Simulation summary

Formula; Case; Functional; Effective coordination number of aluminum; Mean bond length at Al sites [Å]; Effective coordination number of calcium; Mean bond length at Ca sites [Å]; Effective coordination number of zirconium; Mean bond length at Zr sites [Å]
Ca/Zr co-substituted wurtzite AlN with cation-site fractions of 16.7% Ca and 16.7% Zr; (0001) epitaxial film, +3% biaxial strain, alloy modeled by one Al32Ca8Zr8N48 SQS; r2SCAN+rVV10; 3.8; 1.932; 4.3; 2.318; 4.0; 2.090